Calculated properties

clean Mo(110) surface, O atom (bonded to C, and to Mo of the surface) of intact adsorbed W(CO)6, coverage 0.89 per nm²; r²SCAN+rVV10 (remark: partly dissociated, with a bond stretched by over 18%); r(O-C): 1.26 Å; interatomic distance of the O-Mo bond (adsorbate to substrate): 2.15 Å; height above the topmost non-hydrogen atom of the adsorbate-free surface: 2.2 Å
α-cristobalite SiO2(101) with 4.9 single silanols per nm², O atom (in a molecule with no bond to the surface; bonded to C and Si; accepting an H bond from O) of intact adsorbed (3-aminopropyl)triethoxysilane, coverage 0.61 per nm²; r²SCAN+rVV10; r(O-C): 1.44 Å; r(O-Si): 1.65 Å; H···A contact length of the accepted hydrogen bond (D = O): 1.67 Å; height above the topmost non-hydrogen atom of the adsorbate-free surface: 2.0 Å